DFT results

Q: What does LDA give for a (10-10)-oriented surface of NiAs-type chromium antimonide (P6_3/mmc) (10.4 Å thick) (remark: doubtful: it includes the strain energy of another functional's geometry)?
A: The surface energy is 1.29 J/m2.

Task: estimate the SCAN result for the (11-20) surface of CdZn4Se5 (R3m) (8.1 Å film) (remark: doubtful: it includes the strain energy of another functional's geometry).
Answer: surface energy 0.38 J/m2

Q: What does PBE give for a (100)-oriented surface of B2La3N3Ni2 (I4/mmm) (3.7 Å thick) (remark: doubtful: it includes the strain energy of another functional's geometry)?
A: The surface energy is 1.28 J/m2.

Task: estimate the r2SCAN result for a (001)-oriented surface of MnP-type iridium monosilicide (Pnma) (12.5 Å thick) (remark: doubtful: it includes the strain energy of another functional's geometry).
Answer: surface energy 2.41 J/m2